Simulation summary

compound; symmetry; case; theory; result
Al2 Hf1 Ni4 Zr1; P-6m2; -; r²SCAN; E_f -0.65 eV per atom
NiRh5Ir6; Immm; -; r²SCAN; cell volume per atom 13.7 Å³ per atom
C24H24BN; I-42m; -; r2SCAN+rVV10; E_f -0.02 eV per atom
Fe4 Ta5 V1; P4/mmm; -; r²SCAN; E_f -0.04 eV per atom
IrAsTe; P21/c; 193Ir Mössbauer spectrum; r²SCAN; iridium isomer shift referenced to metallic iridium -0.32 mm/s
Bi2 Ca1 O4; Imma; -; r2SCAN shifted to the HSE06 gap+SOC; "calculated absorption onset relative to the band gap 0.28 eV; photon energy at which the direct absorption coefficient reaches 10 μm⁻¹ 2.55 eV; direct contribution to the absorption coefficient at 589 nm 0.00 per μm; η_max of an ideal 0.5 μm thick solar cell (direct transitions only) 15.0 %"
Br8 Ra1 Tl2; C2/m; -; r2SCAN+rVV10; cell volume per atom 37.4 Å³ per atom
In4 Sc3 Zr1; Pmma; -; r²SCAN; "minimum scandium–indium bond distance d_min 3.11 Å; minimum zirconium–indium bond distance d_min 3.14 Å"
B2 Ru5 V1 Zr2; P4/mbm; -; r²SCAN; calculated band gap 0.00 eV
Br1 C1 Pa1; C2/m; -; HSE06; calculated min. direct gap 0.71 eV
HfTiCSb; P-6m2; -; r²SCAN; "width of the photon-energy range with hyperbolic dispersion 0.00 eV; mean imaginary part of the interband dielectric function from 800 to 2500 nm 31"
Ca2 Mg1 Pd3 Sb4; P-4m2; 121Sb nuclear gamma resonance (NGR) spectrum; r²SCAN; average Mössbauer isomer shift (IS) referenced to InSb 0.35 mm/s
Cu2 F8 Rb1 Sn1; P-1; -; r²SCAN; calculated band gap in the presence of spin-orbit coupling 0.00 eV
Al3 Hf1 Ni1 Ru2 Zr2; Amm2; -; r²SCAN; "reflectivity for light of wavelength 450 nm 53 %; reflectivity for light of wavelength 550 nm 54 %; reflectivity for light of wavelength 633 nm 56 %; reflectivity for light of wavelength 650 nm 56 %"
Co1 S1 Sn1; P21/c; -; r2SCAN shifted to the HSE06 gap; "long-wavelength refractive index 4.97; high-frequency dielectric constant 24.7; index of refraction n for 589 nm light 4.33; double refraction at long wavelengths 0.181; Δn(589 nm) 0.192; photon energy at which the direct absorption coefficient reaches 1 μm⁻¹ 0.77 eV"
Au1 Cu1 La1 Pd1; R3m; -; r²SCAN; "absorptive part of the interband relative permittivity at 3 eV 10; absorptive part of the interband relative permittivity at 5 eV 5.6"